KScO2 in R-3m, Rb substituting for K, 1 in 7
functional: DFT (PBE)
remark: doubtful: it includes the strain energy of another functional's geometry
substitution energy: 0.47 eV

wurtzite tin monocarbide, V(Sn)× defect, 36 atoms/cell
functional: DFT (PBEsol)
remark: doubtful: the moment doesn't fit the electron count, so bands are partly filled on this k-mesh
net μ_spin per cell: 1.103 μB
highest spin magnetic moment among all atomic sites: 0.315 μB

Hg2InGa3Se8 in C2
functional: DFT (PBE)
conduction-band effective mass: 0.12 m_e

rutile vanadium(IV) oxide in P42/mnm
functional: DFT (PBEsol)
lattice constant a: 4.538 Å
cell length c: 2.805 Å
experimental value: a = 4.549 Å (tetragonal)